DFT results

With r2SCAN with HSE06's shift, we obtain for a-(HfO$_{2}$)$_{0.953}$(Al$_{2}$O$_{3}$)$_{0.047}$ (remark: a learned potential made the glass) a calculated Tauc band gap of 5.53 eV and a refractive index at 633 nm of 2.049.

With r2SCAN+D3, we obtain for a-Ge$_{21.5}$Sb$_{14}$S$_{64.5}$ (at.%) (remark: a learned potential made the glass) an E$_{form}$ of -0.261 eV/atom.

With r²SCAN, we obtain for Co$_{62}$Hf$_{16}$B$_{22}$ metallic glass (at.%) (remark: a learned potential made the glass) a mass per unit volume of 10.05 g/cc, a mean coordination of 11.7, an average distance between bonded atoms of 2.493 angstrom and an E$_{form}$ of -0.150 eV/atom.

With r2SCAN with HSE06's shift, we obtain for a-Hf$_{0.68}$Al$_{0.17}$Si$_{0.15}$O$_{0.77}$N$_{0.77}$ (remark: a learned potential made the glass) a calculated Tauc band gap of 3.61 eV and a refractive index at 633 nm of 2.294.

Calculations on a-As$_{5}$Se$_{68}$S$_{27}$ (at.%) with r²SCAN (remark: a learned potential made the glass) yield a static relative permittivity of 7.04.

With r2SCAN+rVV10, we obtain for a-(SiO$_{2}$)$_{0.538}$(MgO)$_{0.387}$(Al$_{2}$O$_{3}$)$_{0.075}$ (remark: a learned potential made the glass) a mass per unit volume of 2.691 g/cc, a Young's modulus of 94.7 GPa, an average number of nearest neighbors per cation of 4.33, an average distance between bonded atoms of 1.809 angstrom and an E$_{form}$ of -3.01 eV/atom.

Calculations on amorphous La59Ta31Zr5Te5 oxide with r2SCAN with HSE06's shift (remark: a learned potential made the glass) yield a calculated Tauc band gap of 4.90 eV and a refractive index at 633 nm of 2.073.

Calculations on a-(SiO$_{2}$)$_{0.543}$(TiO$_{2}$)$_{0.272}$(La$_{2}$O$_{3}$)$_{0.087}$(SrO)$_{0.098}$ with r²SCAN (remark: a learned potential made the glass) yield a static relative permittivity of 11.2.